## alpha-Al2O3, N dopant on an O site (NO), charge state +5, N relaxed off-center, resembling an interstitial–vacancy pair
DFT-HSE06 results
on-site force constant of N along the softest direction: 7.9 eV/Å²
on-site IFC of N (intermediate axis): 57.5 eV/Å²
on-site force constant of N along the stiffest direction: 63.2 eV/Å²